PBEsol+DMFT predicts that tetragonal Sr2RhFeSi2 [No. 115] has a largest long-lived d-shell local moment in the paramagnetic state of 0.315 μB, a largest instantaneous d-shell magnetic moment of 1.722 μB and a quasiparticle mass renormalisation of 1.178.